Simulation summary

α-cristobalite SiO2(101) with 4.9 Q3 silanols (single Si-OH) per nm², reaction O-Hf(C5H5)(NMe2)2* + H → O-Hf(C5H5)(NMe2)(NMeCH2)* + H2 (hydrogen abstraction by a radical; following O-H* + HfCp(NMe2)3 → O-Hf(C5H5)(NMe2)2* + HNMe2; the grafted Hf is bonded to one O of the surface), lateral cell area of 1.63 nm² / RPBE//r²SCAN+rVV10 (remark: not checked against measurements) / surface reaction barrier from the adsorbed reactant, E_act -0.03 eV / ΔE‡ measured from the infinitely separated reactants 0.02 eV / reverse barrier height with respect to the products in their adsorbed state 0.74 eV / overall activation energy, largest rise from any state to a later one, with desorption included 0.05 eV
NH2/NH3-terminated AlN(0001), with NH2 on 3/4 and NH3 on 1/4 of the topmost Al atoms, reaction MoO2Br2 → MoO2Br2* (in which the surface's N-H bond parts), slab cell with a surface area of 1.00 nm² / rev-vdW-DF2//r²SCAN+rVV10 (remark: r2SCAN+rVV10 missed its lab check on barriers; includes a surface proton's move; the polar slab has an unscreened field) / ETS − EIS, with the adsorbed state as initial state (IS) 0.73 eV